* monolayer SnS on IrO2(110): r2SCAN+rVV10 with HSE06 band edges (remark: the sheet didn't stay whole; this method failed a lab check: a barrier's change between two contacts, against spectra) electron barrier height 1.096 eV, hole barrier height 1.041 eV
* Si(110) with an Er3Si5 overlayer, with Sc segregated at the interface: r2SCAN with HSE06 band edges (remark: this method failed its lab check; 4f levels left out) electron barrier height 0.66 eV, hole barrier height 0.46 eV
* c-BN(001) with an Os overlayer: r2SCAN with HSE06 band edges (remark: this method failed its lab check) electron barrier height 3.51 eV, hole barrier height 2.27 eV
* Ge(100) with a Gd3Si5 overlayer: r2SCAN with HSE06 band edges (remark: 4f levels left out) electron barrier height 0.19 eV, hole barrier height 0.46 eV
* Pt(111) contact to monolayer WSi2N4: r2SCAN+rVV10 with HSE06 band edges (remark: this method failed a lab check: a barrier's change between two contacts, against spectra) electron barrier height 2.014 eV, hole barrier height 0.681 eV
* Si(111) with a W overlayer: r2SCAN with HSE06 band edges electron barrier height 0.54 eV, hole barrier height 0.58 eV [expt.: W on Si: Schottky barrier for electrons = 0.67 eV (300 K, chemically prepared surface, I-V), Schottky barrier for holes = 0.45 eV (300 K)]
* Rh(001)/AlF3(11−20): r2SCAN+rVV10 with HSE06 band edges electron barrier height 3.34 eV
* P42/mnm RuO2(110)/P4/nmm Ba2OTe(001) stack: r2SCAN+rVV10 with HSE06 band edges (remark: this method failed a lab check: a barrier's change between two metals on one substrate) electron barrier height 1.66 eV, hole barrier height 0.76 eV
* BeTe(110) with a TiN overlayer: r2SCAN with HSE06 band edges (remark: this method failed a lab check: a barrier's change between two contacts on one III–V crystal; this method failed a lab check: a barrier's change between two nitrides or other such compounds on Si or Ge) electron barrier height 2.06 eV, hole barrier height 0.35 eV
* P4/mmm FePt(001) on C2/m Ga2O3(100): r2SCAN+rVV10 with HSE06 band edges (remark: this method failed a lab check: a barrier's change between two metals on one substrate) electron barrier height 0.03 eV, hole barrier height 4.13 eV
* H interstitial at the TiSi(101)/Si(001) interface, 1.69 x 10^14 cm^-2: r²SCAN (remark: an idealized interface; this method failed its lab check) Schottky barrier height for electrons 0.40 eV, Schottky barrier height to p-type material, φBp 0.38 eV
* Nb(110)/CaZrO3(001): r2SCAN+rVV10 with HSE06 band edges electron barrier height 0.89 eV